Computed values

At the r2SCAN level, a Ga atom (neighbours O at 1.83, 1.88 and 1.93 Å; H at 1.53 Å; nearest metal In at 2.99 Å; 1.53 Å from the defect) at an O vacancy holding two H (charge 0; as two H on metals; the missing O was bonded to 1 In, 1 Ga and 1 Zn; nearest metals Ga at 2.0 Å, Zn at 2.2 Å, In at 2.2 Å, Ga at 3.0 Å and Zn at 3.7 Å) in low-density amorphous InGaZnO₄ (4.75 g/cm³) (remark: such values missed their lab check; a learned potential made the glass) shows a ⁷¹Ga quadrupole coupling C_Q (eQV_zz/h) of -30.9 MHz and an electric field gradient asymmetry parameter of 0.29. At the HSE06 level, Al at the Si position in α-quartz SiO₂ (spin state with total moment 2 μB for defect charge +1 and 1 μB for defect charge 0) shows a mass-weighted structural difference ΔQ = (Σ m_i ΔR_i²)^½ between charge states +1 and 0 of 2.65 amu^½ Å and a max. atomic displacement, +1/0 of 0.19 Å.